DFT results

HfTi5NbN7 (space group Imm2); WC; N(E) within ~0.4 eV of E$_F$ 0.417 states/eV per atom
CaY$_2$ZrAs$_4$ (space group P2/m), Ba dopant on a Ca site, 1 out of 4; DFT (PBEsol); N(E) within ~0.4 eV of E$_F$ 0.198 states/eV per atom
Mg4ScSe5 (space group I4/mmm); HSE06 hybrid DFT; N(E) within ~0.4 eV of E$_F$ 0.190 states/eV per atom
WPd$_6$Zn (space group P4/mmm); DFT (PBEsol); N(E) within ~0.4 eV of E$_F$ 0.471 states/eV per atom